Calculated properties

r2SCAN predicts that amorphous Ta$_{0.52}$Ge$_{0.27}$Pb$_{0.21}$O$_{x}$ (remark: a learned potential made the glass) has a static relative permittivity of 16.758.
r2SCAN+rVV10 predicts that amorphous Ge–Sb–Se (31 at.% Ge, 22 at.% Sb and 47 at.% Se) (remark: a learned potential made the glass; its conductivities tend to be high) has a Cahill-Watson-Pohl minimum thermal conductivity at T = 300 K of 0.32 W/m·K, a Cahill minimum lattice thermal conductivity κ$_{min}$ at high temperature of 0.33 W/m·K, a compressional wave velocity of 2.61 km/s and a shear wave speed of 1.43 km/s.
r2SCAN+rVV10 predicts that amorphous Si$_{0.831}$C$_{0.169}$:H (29 at.% H, density 2.250 g/cm³) (remark: a learned potential made the glass; the alloy has partly unmixed) has an isochoric specific heat capacity from harmonic phonons at 500 K of 1.02 J g⁻¹ K⁻¹ and an isochoric specific heat capacity from harmonic phonons at 600 K of 1.08 J g⁻¹ K⁻¹.
r2SCAN+rVV10 gives amorphous Si$_{0.247}$C$_{0.753}$:H (11 at.% H, density 2.117 g/cm³) (remark: a learned potential made the glass) a P of -1.4 GPa.
r2SCAN with HSE06's shift gives amorphous Hf-Al-O-N (cation ratio Hf:Al = 77:23, N/(N+O) = 0.08) (remark: a learned potential made the glass) a calculated Tauc gap of 4.604 eV and a real part of the refractive index at 633 nm of 2.084.
r2SCAN predicts that amorphous Y$_{0.65}$Zr$_{0.35}$O$_{x}$ (remark: a learned potential made the glass) has a static relative permittivity of 21.101.
r2SCAN+rVV10 gives amorphous Sn$_{0.62}$Ga$_{0.2}$Hf$_{0.1}$Si$_{0.08}$O$_{x}$ (remark: a learned potential made the glass; this method failed its lab check; its conductivities tend to be low) an Allen-Feldman thermal conductivity at 600 K of 0.867 W/m·K.
r2SCAN+rVV10 gives amorphous TiMgO$_{x}$ (Ti:Mg = 88:12) (remark: a learned potential made the glass; this method failed its lab check; its conductivities tend to be low) an Allen-Feldman thermal conductivity at 600 K of 1.51 W/m·K.